Computed values

With GW (G0W0@PBE), we obtain for marcasite iron disulfide in #58 a calculated smallest direct gap of 1.135 eV.

Calculations on a sheet of TaWS₃Te with r2SCAN (remark: doubtful) yield an electron work function of 5.85 eV.

Calculations on hexagonal lanthanum oxide in #164 with HSE06 yield a calculated smallest direct gap of 5.497 eV. When La2O3 (C-form, Ia-3) is measured, the optical gap is 5.6 eV (film, onset of strong absorption, UV absorption edge).

Calculations on a sheet of tin disulfide with HSEsol yield an ionisation energy of 7.37 eV.